Q: What does RPBE on rev-vdW-DF2 geometries give for one W atom on free-standing monolayer 1H-TaS2 with one S vacancy in the upper face (remark: the same calculation in r2SCAN+rVV10 missed its lab check)?
A: The lowest-energy-site energy with respect to an adatom on the pristine monolayer is 0.05 eV.